First-principles data

Task: estimate the PBE+U result for Fe2Ge2O7Tl2 (space group #40).
Answer: formation energy per atom -1.7 eV per atom